- Mo3Al intermetallic [Pm-3n, no. 223], F interstitial, energetically preferred site, F with 1 Al and 3 Mo neighbors: r²SCAN Bader charge on F -0.92 e, volume of the F atom's Bader basin 7.8 Å³
- B-doped wurtzite Al0.67Sc0.33N with B on 16.7% of cation sites, (0001) epitaxial film, 0% biaxial strain, alloy modeled by one Al24Sc16B8N48 SQS: r²SCAN+rVV10 (remark: not checked against measurements) lattice constant a 3.218 Å, c lattice parameter 4.843 Å
- pristine (111) facet of Cu, ordered monolayer of the alkyne C14H26 (R-C≡CH → RCC* + ½ H2, R = dodecyl), grafting density 5.21 molecules/nm², 2 per simulation cell: rev-vdW-DF2 count of tail torsion angles in the gauche state 0 per cell, mean count of surface attachment bonds 4.5 per molecule, avg. bond length, adsorbate C to substrate Cu 2.17 Å
- dimerized Si0.5Ge0.5(100) (2×1) with one Cl at each end of every dimer, after O adsorption at an areal density of 19.6 atoms per nm², removal of one surface atom as GeO(g), lateral cell area of 1.23 nm²: HSE06//r²SCAN+rVV10 (remark: not checked against measurements; a rebuilt layer, which a real surface needn't reach; an upper bound; one random arrangement of the alloy) removal energy at the easiest site found, with any ligands taken from the surface 2.57 eV
- S substituting for Si at the coincidence interface of Pnma NiSi(010) with two sheets of graphene, one solute atom per 1.13 nm², matched at 4:21 surface cells, rotated by 12.6°, graphene strained by 2.4% and 1%: r²SCAN+rVV10 (remark: not checked against measurements; an idealized interface, with no sites tried inside the graphene) E_seg,FS (substitutional site in bulk NiSi, solute on the NiSi fracture surface, negative if favourable) -2.19 eV
- amorphous Al2O3 with 7.2 OH per nm², tetrakis(dimethylamido)hafnium adsorbed on a full inhibitor layer of acetic acid (bound by AcOH + OH* → C2H3O2* + H2O; 5.4 per nm²), 1.11 nm² cell, gas at 10 Pa: transition-state theory on optB88-vdW//r²SCAN+rVV10 (remark: not checked against measurements; one patch of a glass that a learned potential made; the reference layer relaxed to a lower form; the slab has a lower form; with estimated vibrations) log10 of the fractional coverage of physisorbed or chemisorbed intact molecules in equilibrium with the gas at 250 °C, not counting reactions -7.4
- loss of one H atom from adsorbed C2H4 to the Rh(211) surface, leaving CH2CH* and H*: harmonic transition-state theory on r²SCAN+rVV10//rev-vdW-DF2 (remark: the same calculation in rev-vdW-DF2 missed its lab check on barriers; the slab's lower magnetic state isn't used) base-10 logarithm of the forward reaction rate constant in s⁻¹ at 200 °C 9.2, base-10 logarithm of the forward reaction rate constant in s⁻¹ at 300 °C 9.8, base-10 logarithm of the forward reaction rate constant in s⁻¹ at 400 °C 10.3, log10(k_rev/s⁻¹) at 300 °C, per site at unit coverages 8.6, log10 of the probability of reaction per surface impingement from the gas at 300 °C 0.0
- amorphous InGaZnO4 of low density (5.53 g/cm³), O atom (neighbours Zn at 1.90 Å (which has 4 O), Ga at 1.95 Å (5 O), Zn at 1.98 Å (4 O), In at 2.32 Å (6 O)), defect-free, quenched sample 1: HSE06 ΔSCF on r²SCAN geometries (remark: not checked against measurements; a learned potential made the glass) O 1s core-level shift (CLS) from the mean O binding energy in the pristine film 0.38 eV